Calculated properties

At the SCAN level, a free-standing 2D crystal of Hf2S2TeSe (remark: doubtful: it includes the strain energy of another functional's geometry) shows a ΔE_mix vs. isostructural 2D HfSSe and 2D HfSTe of 3.492 meV atom⁻¹.